Simulation summary

At the DFT (LDA) level, the (001) surface of Rh-Co compound RhCo₂ (P4/nmm, #129) (10.4 Å thick layer) shows a density of states within about 0.2 eV of the Fermi energy of 1.710 states/eV per atom, a spin polarization near the Fermi level of -26.95 % and a largest local magnetic moment (spin contribution) of 1.615 μB. According to DFT-r2SCAN, the (100) surface of Pd-Au-Al compound Pd₂Au₈Al (C2/m, #12) (6.9 Å thick layer) has a density of states within about 0.2 eV of the Fermi energy of 0.343 states/eV per atom.